- BeZnSeTe (R3m, rhombohedral), +1.5% uniaxial strain along [1-100]: r2SCAN meta-GGA average transverse strain -0.356 %
- Ga3AlN4 (R3m), +1.6% uniaxial strain along [11-20]: HSE06 hybrid DFT average transverse strain -0.400 %
- TaRuCo (P63/mmc, hexagonal), -3% uniaxial strain along [0001]: r2SCAN meta-GGA average transverse strain 0.777 %
- PdNi2Al (P4/mmm), -0.5% uniaxial strain along [001]: r2SCAN meta-GGA average transverse strain 0.184 %